Computed values

r2SCAN gives interstitial C near the interface of SiO2 on the polar faces of 4H-SiC (model 3) (1.9 Å into the 4H-SiC from interface 1, the Si face, (0001), of 4H-SiC against SiO2, bonded to 1 C + 2 Si at charge +2, bonded to 4 Si at charge -2) (remark: one site in one model; the defect moves or rebonds away from this site; its depth differs with its charge; the same calculation in HSE06 missed its lab check) a +1/0 CTL referenced to the 4H-SiC VBM of 0.89 eV, a 0/-1 CTL referenced to the 4H-SiC VBM of 1.60 eV and a -1/-2 CTL referenced to the 4H-SiC VBM of 2.58 eV.